First-principles data

1. ordered Hf0.5Ti0.5MoN (Imma, no. 74): LDA (remark: doubtful: it includes the strain energy of another functional's geometry) formation energy referenced to the P4/nmm phases of HfMoN and TiMoN 17.68 meV/atom